First-principles data

crystal	space group	theory	result	expt.
TiIrCoPt intermetallic	F-43m	DFT (LDA)	magnetization M 0.3 μB per atom	-
cadmium telluride (CdTe)	P-3m1	DFT (LDA)	elastic stiffness c13 16.88 GPa; elastic stiffness c33 56.79 GPa; elastic stiffness c44 8.83 GPa; Poisson's ratio ν_H in the Hill approximation 0.325	CdTe (F-43m): Poisson's ratio = 0.4